compound, symmetry, case, theory, remark, static relative permittivity
YK2RbI6, "R-3, no. 148", -, PBEsol, -, 6.1
CuYSe2, "C2/m, no. 12", -, PBEsol, doubtful, 16.5
CaSb2SnO6, "R3, no. 146", under +0.75% shear between [1-100] and [0001], PBEsol, -, 10.4
ZnNaSH, "R-3m, no. 166", -, PBEsol, -, 9.3